Computed values

Crystal, System, Functional, Remark, "Mean formation energy per adsorbate (5.7 per nm², against CH4(g) and H2(g)) [eV]"
adlayer of Cp on Al/Cu-terminated η2-CuAl(001) (axes b < c < a), 1.23 nm² surface supercell, optB88-vdW//rev-vdW-DF2, not checked against measurements, 5.80